When Ni_4/ZnO(10-10) (wurtzite, bare surface) (lowest-energy 3D or upright configuration) is calculated with r2SCAN+rVV10, the minimum Ni–Ni distance within the cluster is 2.22 Å, the shortest adsorbate–O(surface) distance is 1.88 Å, the net Bader charge of the cluster is 0.51 e, the μ_spin(cluster), Hirshfeld is 3.7 Bohr magnetons and the E_adh (vs. isolated cluster at its as-adsorbed geometry, positive if bound) is 5.38 eV. We ran r2SCAN+rVV10 on 5-atom Ni cluster on the Pt(111) surface (lowest-energy 3D or upright configuration) and found that its minimum Ni–Ni distance within the cluster is 2.32 Å, its shortest adsorbate–Pt(surface) distance is 2.44 Å, its net Bader charge of the cluster is 1.38 e, its μ_spin(cluster), Hirshfeld is 5.8 Bohr magnetons and its E_adh (vs. isolated cluster at its as-adsorbed geometry, positive if bound) is 11.15 eV.